Compound, Symmetry, Functional, Remark, Enthalpy of formation [eV/atom]
Ti3Co3GeSi2, P-62m, DFT-r2SCAN, doubtful: it includes the strain energy of another functional's geometry, -0.7
ordered In0.25Ga0.75P, Cm, MACE-MPA-0 (machine-learned potential), -, -0.4